{"formula": "LiInSeS", "sg": "Pmm2", "xc": "DFT-HSE06", "volume [Å3/atom]": 24.4}
{"formula": "YSbO₂I₂", "sg": "Cm", "xc": "optB86b-vdW", "volume [Å3/atom]": 23.5}